Formula	Space group	Theory	Result
In5GaN3Sb3	P3m1	r²SCAN	atomic volume 21.6 Å3/atom
VSn3Se5Te3	P3m1, #156	HSE03	largest on-site spin moment 2.001 Bohr magnetons
LaRuGe2	P21/m	PBEsol	unit cell dimension a 4.533 Å; b lattice parameter 4.338 Å; lattice parameter c 8.459 Å; crystallographic density D_x 7.926 g/cc; ⟨d_NN⟩ 2.572 Å; lattice parameter β (conventional cell) 104.0 deg
LaCe2Sn3Bi6	C2/m, #12	HSE06	density of states within about 0.4 eV of the Fermi energy 0.717 states/eV per atom